{"formula": "TiNb3Co8Al4", "sg": "Pm-3m", "xc": "GGA-PBEsol", "energy of mixing from TiCo2Al and NbCo2Al in the Fm-3m structure [meV/atom]": 4.095}
{"formula": "MoNbTa2W6", "sg": "Amm2", "xc": "WC", "density of states within about 0.4 eV of the Fermi level [states/eV per atom]": 0.478}
{"formula": "MoTa3 (100) surface", "sg": "Pmma", "case": "4.6 Å film", "xc": "r²SCAN", "mean distance to the nearest neighbour [Å]": 2.654, "distance between the film's outermost nuclei [Å]": 2.289, "shortest distance between two atoms [Å]": 2.580}
{"formula": "La2PbI2", "sg": "P-3m1", "case": "sheet, 2 layers", "xc": "HSE06+D3(BJ)", "ionization energy [eV]": 4.6}
{"formula": "C6Ti5Zr", "sg": "C2/m", "case": "Vac_{C} (q = 0) defect (site 1 of 2), 36-atom cell, from the pure elements", "xc": "GGA-PBEsol", "defect formation energy [eV]": 0.8}
{"formula": "Ni3Rh", "sg": "Pm-3m", "xc": "r²SCAN+rVV10", "remark": "doubtful", "volume [Å³/atom]": 11}
{"formula": "Hf6In2Pd", "sg": "P-62m", "xc": "r²SCAN", "lattice constant a [Å]": 8.096, "lattice constant c [Å]": 3.382}
{"formula": "HfPd2Pt", "case": "thin film exposing the (100) face, about 10 Å thick ({110} on the underlying tetragonal axes), with Cu for the outermost Pd", "xc": "GGA-PBEsol", "calculated band gap [eV]": 0.0}
{"formula": "BaSr2V2O8", "sg": "R3m", "xc": "GGA-PBEsol", "remark": "doubtful: the cell and its end members may not have kept one structure", "energy of mixing from Ba3V2O8 and Sr3V2O8 in the R-3m structure [meV/atom]": 17.90}
{"formula": "Al3CoLa3Si2 (10-10) surface", "sg": "P-62m", "case": "18.4 Å film", "xc": "SCAN+rVV10", "work function [eV]": 2.7}
{"formula": "Hf3S4Te2", "sg": "C2/m", "case": "Bi_{Hf} defect (5-fold site), 1 in 9", "xc": "r²SCAN-L", "remark": "doubtful: the average over energy may be far from the value at the Fermi level itself, and can even change the other way", "density of states within about 0.4 eV of the Fermi level [states/eV per atom]": 0.137}
{"formula": "IrRu5 (10-10) surface", "sg": "P-62m", "case": "16.2 Å film", "xc": "LDA", "density of states within about 0.2 eV of the Fermi level [states/eV per atom]": 1.194}
{"formula": "B2 PtSc (110) surface", "case": "11.5 Å film", "xc": "rev-vdW-DF2", "work function [eV]": 3.8}
{"formula": "CdS2SeZn2", "sg": "P63mc", "case": "Vac_{Se} (q = 0) defect, 48-atom cell, from the pure elements", "xc": "PBEsol+D3(BJ)", "remark": "doubtful: it includes the strain energy of another functional's geometry", "defect formation energy [eV]": 3.7}
{"formula": "FeN2 (010) surface", "sg": "Pnnm", "case": "6.8 Å film", "xc": "r²SCAN+rVV10", "density of states within about 0.2 eV of the Fermi level [states/eV per atom]": 0.402}
{"formula": "GaHf2Ni4Zn (10-10) surface", "sg": "P-3m1", "case": "10.5 Å film", "xc": "vdW-DF3-opt2", "work function [eV]": 4.1}
{"formula": "C15 TaV2", "sg": "Fd-3m", "case": "In_{V} defect, 1 in 16", "xc": "HSE", "remark": "doubtful: it includes the strain energy of another functional's geometry", "substitution energy [eV]": 0.4}
{"formula": "Hf2NbZr3GeSi2", "sg": "Amm2", "xc": "r²SCAN", "energy of formation [eV/atom]": -0.6}
{"formula": "Ti3FeRh2", "sg": "P4/mmm", "xc": "r²SCAN", "volume [Å³/atom]": 14}
{"formula": "PdTi5", "sg": "P4/mmm", "case": "Ti_{i} (q = 0) defect, 24-atom cell", "xc": "r²SCAN", "largest shift of a host atom [Å]": 2.114}
{"formula": "PtSSe", "sg": "Cm", "case": "sheet, 2 layers", "xc": "HSE06+D3", "calculated band gap [eV]": 1.4}
{"formula": "IrO12Y6", "sg": "R-3", "xc": "optB88-vdW", "largest spin moment on one atom [μB]": 1.553}
{"formula": "O5Ta2", "sg": "Pmmn", "case": "Zr_{Ta} defect, 25% Zr", "experiment": "undoped O5Ta2 (phase not stated): band gap 4.2 eV (300 K)", "xc": "HSE", "calculated widest gap near the Fermi level [eV]": 2.238, "calculated gap between filled and empty levels [eV]": 0.000, "net spin moment of the cell [μB]": 1, "largest spin moment on one atom [μB]": 0.311}
{"formula": "Cd2Se3Zn (110) surface", "sg": "Cmc21", "case": "4.1 Å film", "xc": "GGA-PBEsol", "ionization energy [eV]": 6.0}